Simulation summary

| Compound | System | Functional | Shift of the vacuum level from the unmodified surface (against the potential deep in the slab) [eV] |
|---|---|---|---|
| a rearranged form of hydroxylated tetragonal SrTiO3(001), SrO-ended, with OH that bridge two Sr and lattice OH, after replacing 0.8 OH per nm² by Cl | 1.21 nm² cell | r2SCAN+rVV10 | 0.72 |